DFT results

Ti3NiIr2ZnAl2 (Amm2)
functional: r2SCAN meta-GGA
wavelength at the reflectance minimum: 400 nm
reflectance at the dip: 49 %